First-principles data

Ag2GeO3 (Imm2)
functional: HSE06
remark: doubtful: it relaxed to a cell whose proportions differ from the given one's by over 8%
theoretical energy gap: 1.28 eV
measured: Ag2GeO3 (phase not stated): band gap 1.8 eV

Au6Sn5 (C2/c), +1.5% biaxial strain in the (001) plane
functional: PBEsol
remark: doubtful: the k-mesh, or the interpolation on it, may be too coarse
density of electronic states g(E) within roughly 0.4 eV on either side of the Fermi level: 0.383 states/eV per atom

Zr4V4SiGe3 (Pm)
functional: PBEsol
bulk elastic modulus: 162 GPa

NaHgN3O6 (R3)
functional: HSE06
remark: doubtful: two programs disagree under PBEsol
electron band mass: 0.44 m_0

CuBi2S3F (P21/m), -1% uniaxial strain along [010]
functional: PBEsol
maximum distance from S to its first-shell neighbors: 2.844 Å
average strain perpendicular to the loading direction: 0.252 %

C12H8AuN5O3 (C2), -1.5% biaxial strain in the (001) plane
functional: r2SCAN+D3(BJ)
theoretical Eg (direct): 1.395 eV

Y3Rh2Pt (P4/mmm), on the lattice of Sc3Rh2Pt
functional: HSE06
theoretical energy gap: 0.00 eV

α-CsPbI3
functional: GLLB-SC
harmonic mean of the directional hole effective masses: 0.168 m_0

Ag5Cu3 (P2/m), -0.8% biaxial strain in the (001) plane
functional: PET-OMAD-S (machine-learned potential)
average volume per atom: 14.6 A^3/atom

MnFe5In4 (P4/mmm)
functional: HSE06
theoretical energy gap: 0.00 eV

SrBi2Se6 (P-31m)
functional: HSE06
theoretical energy gap: 0.00 eV

IrNiCu3Al5 (Cm)
functional: vdW-DF-C09
remark: doubtful: it includes the strain energy of another functional's geometry
heat of formation: -0.41 eV/atom

C7H5Br2NO2 (P-1), +2% uniaxial strain along [010]
functional: r2SCAN+D3(BJ)
remark: doubtful
electron band mass: 6.26 m_0

PS3F (Pc), +3.6% biaxial strain in the (100) plane, other dimensions held
functional: LDA
harmonic mean of the directional hole effective masses: 1.526 m_0

cubic BaTiO3 (Pm-3m)
functional: DD-RSH-CAM
theoretical Eg (direct): 4.245 eV
measured: band gap 3.41 eV (thermal gap from high-temperature equilibrium conductivity (above 600 C), conductivity minimum vs PO2)

ZrMoN2 (P4/mmm)
functional: HSE06
theoretical energy gap: 0.00 eV

BaTiAs2O8 (C2/m)
functional: LDA
average volume per atom: 14.1 A^3/atom

Ba4PbSeI2 (P2/m), -3% biaxial strain in the (001) plane
functional: PET-OMat-S+D3(BJ) (machine-learned potential)
strain energy Es: 7.175 meV per atom
avg. in-plane stress (+ = tension): -0.910 GPa

C8H16N2O8S2 (P-1), -0.5% uniaxial strain along [001]
functional: HISS
theoretical energy gap: 5.44 eV

B5P2AsSb2 (R3m)
functional: HSE06
theoretical energy gap: 0.75 eV

Tl2H4AsPO8 (C2)
functional: MACE-MPA-0 (machine-learned potential)
lowest optical-branch frequency at the BZ center (negative for an imaginary mode): 38.86 1/cm

YPdSi (P63/mmc)
functional: r2SCAN
remark: doubtful: it relaxed to a cell whose proportions differ from the given one's by over 8%
heat of formation: -1.00 eV/atom

Ti4Mo3 (R-3m)
functional: SevenNet-0 (machine-learned potential)
bulk elastic modulus: 174 GPa

SnGe5 (P21/m), +1% biaxial strain in the (001) plane
functional: r2SCAN
maximum distance from Sn to its first-shell neighbors: 2.645 Å
lattice strain perpendicular to the (001) planes: -0.489 %